When β-NaHSO4 is calculated with r2SCAN, the ΔHf is -1.62 eV per atom. Measurements on NaHSO4 (P-1) find a formation enthalpy of -1126 kJ/mol, or -1.667 eV/atom (298 K).
When Ge(PO4)F (Pnma) is calculated with r2SCAN, the ΔHf is -2.22 eV per atom.
We ran r2SCAN+U on Ti2VO6 (Pnnm, #58) and found that its ΔHf is -2.97 eV per atom.
When Ba4Bi3InO12 (Im-3m, #229) is calculated with r2SCAN, the ΔHf is -2.05 eV per atom.